First-principles data

GFN1-xTB (tight binding) run on W2MoVS8 in Pmm2 finished: atomic volume = 16.7 Å3/atom